Calculated properties

compound, symmetry, method, remark, result
Mn3HgSe2Te2, P3m1, PET-OMat-S (machine-learned potential), not the ground state, Voigt–Reuss–Hill shear modulus 12.07 GPa; isotropic Young's modulus in the Voigt–Reuss–Hill (VRH) scheme 32.68 GPa; elastic stiffness coefficient c11 55.13 GPa; elastic stiffness coefficient c12 31.65 GPa; elastic stiffness coefficient c13 26.30 GPa; elastic stiffness coefficient c33 57.89 GPa
Cs2TaSCl5, I4mm, PET-MAD-S 1.6+D3(BJ) (machine-learned potential), -, Voigt–Reuss–Hill shear modulus 6.97 GPa; isotropic Young's modulus in the Voigt–Reuss–Hill (VRH) scheme 18.03 GPa; elastic stiffness coefficient c11 28.98 GPa; elastic stiffness coefficient c12 4.57 GPa; elastic stiffness coefficient c13 11.58 GPa; elastic stiffness coefficient c33 18.46 GPa
Rb5NaSOTe, P4mm, SevenNet-l3i5 (machine-learned potential), -, Voigt–Reuss–Hill shear modulus 4.59 GPa; isotropic Young's modulus in the Voigt–Reuss–Hill (VRH) scheme 12.38 GPa; maximum zone-centre vibrational frequency of the computational cell 379.6 cm^-1; energy relative to the composition-weighted average of Rb5NaO2Te and Rb5NaS2Te in their P4/mmm forms 9.922 meV atom⁻¹; Voigt-Reuss-Hill Poisson ratio ν_VRH 0.349
VNiIrPt intermetallic, Pmmm, DFT-r2SCAN, doubtful, "Voigt–Reuss–Hill shear modulus 139.5 GPa; isotropic Young's modulus in the Voigt–Reuss–Hill (VRH) scheme 356.6 GPa; Voigt-Reuss-Hill Poisson ratio ν_VRH 0.278; longitudinal sound velocity v_l (polycrystalline) 5.401 km/s; speed of sound (shear waves, polycrystal) 2.993 km/s; θ_D from the mean sound velocity 419.5 K"